DFT results

[r²SCAN+rVV10] InBr3 [C2/m]: In root mean square displacement (1D RMSD) at 298 K = 0.145 angstrom, Br root mean square displacement (1D RMSD) at 298 K = 0.157 angstrom
[DFT (r2SCAN)] AgGaSiS4 [I-4]: average phonon frequency of the Ag atoms = 73 cm^-1, average phonon frequency of the Ga atoms = 179 cm^-1, average phonon frequency of the Si atoms = 388 cm^-1, average phonon frequency of the S atoms = 264 cm^-1
[r²SCAN+rVV10] InGa3Se4 [P63mc], at 600 K: phonon frequency at which cumulative κ_lat reaches 50% of the total = 52 cm^-1, phonon frequency at which cumulative κ_lat reaches 90% of the total = 94 cm^-1
[r²SCAN+rVV10] Ba2S3 [I41md]: linear thermal expansion coefficient αa at room temperature = 27.0 ppm/K, linear thermal expansion coefficient αb at room temperature = 27.0 ppm/K, αc(300 K) = 7.6 ppm/K
[r²SCAN+SOC] ScNbIr2Sb2 [Pmn2_1] (remark: The undoped crystal's own electrons and holes change the coefficient by 10 μV/K or more up to 10¹⁸ per cm³ at 600 K and up to 10¹⁹ at 900 K, and the second set's often at heavier doping and lower temperature too. Those values, of which some even have their sign reversed, hang on the gap, and on giving electrons and holes the same relaxation time. HSE06 gives these bands a gap of 0.94 eV): intrinsic thermopower at room temperature with a scattering rate proportional to the density of states = -218 μV K⁻¹, intrinsic thermopower at 600 K with a scattering rate proportional to the density of states = -79 μV K⁻¹, intrinsic thermopower at 900 K with a scattering rate proportional to the density of states = -49 μV K⁻¹
[HSE06+SOC] BaAu2SnSeS3 [P1], free carriers (electrons): thermoelectric power (TEP) at room temperature with doping of 1e+18 per cubic centimetre = -375 μV K⁻¹, thermoelectric power (TEP) at room temperature with doping of 1e+19 per cubic centimetre = -187 μV K⁻¹, thermoelectric power (TEP) at room temperature with doping of 1e+20 per cubic centimetre = -57 μV K⁻¹, thermoelectric power (TEP) at room temperature with doping of 1e+21 per cubic centimetre = -47 μV K⁻¹
[DFT (r2SCAN)] kurgantaite (SrCaB5O9Cl·H2O): Sr rms displacement from equilibrium along a, ⟨u_a²⟩^(1/2), at 298 K = 0.081 angstrom, rms displacement of Sr along the b axis at 298 K = 0.126 angstrom, root-mean-square displacement of strontium along the c axis at 298 K = 0.085 angstrom, Ca rms displacement from equilibrium along a, ⟨u_a²⟩^(1/2), at 298 K = 0.083 angstrom, rms displacement of Ca along the b axis at 298 K = 0.099 angstrom, root-mean-square displacement of calcium along the c axis at 298 K = 0.091 angstrom
[r²SCAN+SOC] K2ZrSi3O9 [P6_3/m], free carriers (electrons): thermoelectric power (TEP) at 600 K with doping of 1e+18 per cubic centimetre = -612 μV K⁻¹, thermoelectric power (TEP) at 600 K with doping of 1e+19 per cubic centimetre = -418 μV K⁻¹, thermoelectric power (TEP) at 600 K with doping of 1e+20 per cubic centimetre = -250 μV K⁻¹, thermoelectric power (TEP) at 600 K with doping of 1e+21 per cubic centimetre = -152 μV K⁻¹
[r²SCAN+U] LaV(PO4)2 [C2]: high-frequency edge of the phonon DOS = 1197 cm^-1, highest longitudinal-optic mode frequency at the Brillouin zone centre = 1188 cm^-1, average phonon frequency = 480 cm^-1, first-moment Debye temperature = 921 K, largest frequency gap in the phonon band structure = 236 cm^-1, zero-point energy = 89.3 meV/atom
[HSE06+SOC] CaMgS2 [R-3m], free carriers (electrons): thermoelectric power (TEP) at 600 K with doping of 1e+18 per cubic centimetre = -591 μV K⁻¹, thermoelectric power (TEP) at 600 K with doping of 1e+19 per cubic centimetre = -393 μV K⁻¹, thermoelectric power (TEP) at 600 K with doping of 1e+20 per cubic centimetre = -204 μV K⁻¹, thermoelectric power (TEP) at 600 K with doping of 1e+21 per cubic centimetre = -65 μV K⁻¹
[r²SCAN+U] V2O3F [Amm2], temperature: 600 K: lattice thermal conductivity κL of an individual 100 nm crystallite along the a axis = 9.4 W/(m·K), b-axis κph within one 100 nm crystallite = 6.4 W/(m·K), κL along c in a single 100 nm grain = 3.5 W/(m·K)
[r²SCAN+U+rVV10 and HSE06] CdI2-type CoO2: ε(0) = 11.8
[r²SCAN+SOC] Ge2TeS [P2_1/m] (remark: The undoped crystal's own electrons and holes change the coefficient by 10 μV/K or more up to 10¹⁸ per cm³ at 600 K and up to 10¹⁹ at 900 K, and the second set's often at heavier doping and lower temperature too. Those values hang on the gap, and on giving electrons and holes the same relaxation time. r2SCAN usually makes a gap too narrow. HSE06 gives these bands a gap of 0.83 eV): intrinsic carrier concentration at room temperature = 1.3e+14 per cm³, intrinsic carrier concentration at 600 K = 1.4e+17 per cm³, intrinsic carrier concentration at 900 K = 2.5e+18 per cm³
[DFT (r2SCAN)] MnRh2Se4 [Fd-3m], at 600 K: lattice thermal conductivity = 7.1 W/(m·K), isotopically pure lattice thermal conductivity = 7.2 W/(m·K), phonon thermal conductivity κph in grains of size 100 nm = 4.2 W/(m·K), phononic thermal diffusivity = 3.6 mm²/s, CV per unit volume = 1.96 MJ/(m³ K), Cv-weighted anharmonic phonon linewidth as % of frequency = 0.95
[DFT (r2SCAN)] MgBeS2 [I-42d]: maximum longitudinal piezoelectric coefficient e33* = 0.19 C/m², maximum longitudinal piezoelectric strain constant = 2.1 pC/N, maximum shear piezoelectric charge constant = 7.2 pC/N, hydrostatic charge coefficient dh (absolute value) = 0.0 pC/N, maximum g33 over all directions = 32.8 mV m/N, (k_t²)_max = 0.4 %
[r²SCAN+SOC] Y3Cu3Sb4 [I-43d] (remark: The undoped crystal's own electrons and holes change the coefficient by 10 μV/K or more up to 10¹⁹ per cm³ at 600 K and up to 10²⁰ at 900 K, and the second set's often at heavier doping and lower temperature too. Those values, of which some even have their sign reversed, hang on the gap, and on giving electrons and holes the same relaxation time. r2SCAN usually makes a gap too narrow. HSE06 gives these bands a gap of 0.51 eV): intrinsic carrier concentration at room temperature = 2.9e+16 per cm³, intrinsic carrier concentration at 600 K = 2.4e+18 per cm³, intrinsic carrier concentration at 900 K = 1.4e+19 per cm³